{"formula": "VNbAu2S4", "sg": "P-6m2", "xc": "r2SCAN", "remark": "With all its spins parallel, the crystal lies 56 meV per spin above this order in r2SCAN, which is far less than in the model. So its spins don't follow the model, and none of these values can be relied on", "Weiss temperature [K]": -1440}